Computed values

## orthorhombic NbPt₂ in Immm, No. 71, under uniaxial strain of +3% in the [010] direction, other dimensions fixed
DFT (r2SCAN) results
density of states within about 0.2 eV of the Fermi level: 0.534 states/eV per atom
mean Fermi velocity: 6.407 10⁵ m/s
energy relative to the unstrained cell: 16.15 meV/atom
uniaxial stress, positive in tension: 10.54 GPa

## trigonal Co₃Fe₂Ge in P3̄m1, No. 164
rSCAN results
density of states within about 0.2 eV of the Fermi level: 0.248 states/eV per atom
spin polarisation near the Fermi level: 18.08 %
largest spin moment on one atom: 3.100 μB

## Hf5Si in R32, on the lattice of Ti5Si
hybrid DFT (HSE06) results
density of states within about 0.2 eV of the Fermi level: 0.486 states/eV per atom

## hexagonal aluminum in P6/mmm, No. 191
DFT (LDA) results
density of states within about 0.2 eV of the Fermi level: 0.431 states/eV per atom
mean Fermi velocity: 13.88 10⁵ m/s

## A15 Mo3Al in Pm-3n
DFT-PBEsol results
density of states within about 0.2 eV of the Fermi level: 0.449 states/eV per atom
shear modulus (Hill average): 130.4 GPa
Young's modulus (Hill average): 331.4 GPa
elastic constant C11: 461.9 GPa
elastic constant C12: 129.8 GPa
elastic constant C44: 110.9 GPa

## orthorhombic MoTa₇ in Cmmm, No. 65
TM results
density of states within about 0.2 eV of the Fermi level: 1.182 states/eV per atom

## ScTaAg8 in P4/m
OFR2 results
density of states within about 0.2 eV of the Fermi level: 0.330 states/eV per atom

## tetragonal AuHf₂Mo in P4/mmm, No. 123
mBEEF results
density of states within about 0.2 eV of the Fermi level: 0.701 states/eV per atom
mean Fermi velocity: 4.376 10⁵ m/s

## tetragonal As₂Cu₂GeSiZr₂ in P4̄m2, No. 115
OFR2 results
density of states within about 0.2 eV of the Fermi level: 0.169 states/eV per atom

## Si4GeSn3 in Cm, -3% uniaxial strain along [100]
v2-sregTM results
density of states within about 0.2 eV of the Fermi level: 0.030 states/eV per atom

## Zr2CrAu in Fm-3m
SCAN results
remark: doubtful: a missing or small moment may come from starting with too little spin, or none
density of states within about 0.2 eV of the Fermi level: 0.970 states/eV per atom
mean Fermi velocity: 3.093 10⁵ m/s

## cubic BaSr in Pm3̄m, No. 221
AM05 results
density of states within about 0.2 eV of the Fermi level: 1.414 states/eV per atom
mean Fermi velocity: 2.611 10⁵ m/s

## trigonal C₃TaTi₂ in P3̄m1, No. 164
DFT (LDA) results
density of states within about 0.2 eV of the Fermi level: 0.258 states/eV per atom

## ZrTiTe4 in C2/m, at 1 GPa
LDA (VWN) results
density of states within about 0.2 eV of the Fermi level: 0.409 states/eV per atom

## Sc3Zn2Ga in P-3m1, -1.6% biaxial strain in the (0001) plane
DFT-PBEsol results
density of states within about 0.2 eV of the Fermi level: 0.788 states/eV per atom
energy relative to the unstrained cell: 6.420 meV/atom
mean in-plane stress, positive in tension: -3.638 GPa

## tetragonal Ga₄Pb in I4/m, No. 87
optB88-vdW results
remark: doubtful
density of states within about 0.2 eV of the Fermi level: 0.447 states/eV per atom

## tetragonal CoScZnZr in P4mm, No. 99, sheared by +4.5% between the [001] and [100] axes
DFT (r2SCAN) results
remark: doubtful: two programs disagree under PBEsol
density of states within about 0.2 eV of the Fermi level: 0.625 states/eV per atom
largest spin moment on one atom: 1.476 μB

## orthorhombic CTi₃ in Cmmm, No. 65
r2SCAN+D3(BJ)-ATM results
density of states within about 0.2 eV of the Fermi level: 0.677 states/eV per atom
mean Fermi velocity: 2.898 10⁵ m/s
Drude plasma energy (mean over directions): 3.623 eV
resistivity times mean free path, ρλ (mean over directions): 12.97 10⁻¹⁶ Ω m²

## hexagonal In₂Sb in P6₃/mmc, No. 194
TM results
remark: doubtful
density of states within about 0.2 eV of the Fermi level: 0.330 states/eV per atom

## cubic AuHfPd₄ in F4̄3m, No. 216
DFT (r2SCAN) results
density of states within about 0.2 eV of the Fermi level: 0.400 states/eV per atom
Drude plasma energy (mean over directions): 4.097 eV
resistivity times mean free path, ρλ (mean over directions): 15.02 10⁻¹⁶ Ω m²

## TiMo7 in P4/mmm
DFT-PBEsol results
density of states within about 0.2 eV of the Fermi level: 0.509 states/eV per atom

## hexagonal GeLa₂Ni₂P in P6̄m2, No. 187
DFT-PBEsol results
density of states within about 0.2 eV of the Fermi level: 0.625 states/eV per atom
shear modulus (Hill average): 40.34 GPa
Young's modulus (Hill average): 107.5 GPa
elastic constant C11: 166.6 GPa
elastic constant C12: 101.2 GPa
elastic constant C13: 71.85 GPa

## tetragonal CuIrMg₄ in I422, No. 97, pressure: 5 GPa
DFT-PBEsol results
density of states within about 0.2 eV of the Fermi level: 0.218 states/eV per atom

## CsCl-type iron monosilicide, under biaxial strain of +2% in the (111) plane
DFT-PBEsol results
density of states within about 0.2 eV of the Fermi level: 0.315 states/eV per atom
energy relative to the unstrained cell: 9.830 meV/atom
mean in-plane stress, positive in tension: 7.734 GPa

## YZrIr2Al in I-4m2, -2.4% uniaxial strain along [001]
vdW-DF-cx results
density of states within about 0.2 eV of the Fermi level: 0.777 states/eV per atom
uniaxial stress, positive in tension: -3.461 GPa

## orthorhombic CGeSi₂ in Pmn2₁, No. 31, uniaxial strain ε = -1.2% along [010]
DFT-PBEsol results
density of states within about 0.2 eV of the Fermi level: 0.169 states/eV per atom
energy relative to the unstrained cell: 1.429 meV/atom
uniaxial stress, positive in tension: -2.536 GPa

## tetragonal H₂PdZr₂ in I4/mmm, No. 139
DFT (LDA) results
density of states within about 0.2 eV of the Fermi level: 0.682 states/eV per atom

## orthorhombic titanium monosilicide in Cmcm, No. 63
rMS-RPBEl results
density of states within about 0.2 eV of the Fermi level: 0.360 states/eV per atom
mean Fermi velocity: 3.360 10⁵ m/s

## orthorhombic NiY₂Zn in Amm2, No. 38
r2SCAN+rVV10 results
density of states within about 0.2 eV of the Fermi level: 0.825 states/eV per atom
mean Fermi velocity: 2.932 10⁵ m/s

## monoclinic CoSiSn in P2₁/m, No. 11
WC results
density of states within about 0.2 eV of the Fermi level: 0.362 states/eV per atom

## NbRuIrCo in Pmmm, -1.6% biaxial strain in the (001) plane
PBEsol+SOC results
density of states within about 0.2 eV of the Fermi level: 0.868 states/eV per atom
mean Fermi velocity: 3.888 10⁵ m/s

## tetragonal GeNi₂PdPtSi in P4mm, No. 99, uniaxial strain ε = -0.8% along [110]
SG4 results
density of states within about 0.2 eV of the Fermi level: 0.177 states/eV per atom
energy relative to the unstrained cell: 0.666 meV/atom
uniaxial stress, positive in tension: -2.036 GPa